Simulation summary

[DFT-PBEsol] Zr4SiGe (P4/nbm), 1 + 1 superlattice: average volume per atom = 19.2 Å3/atom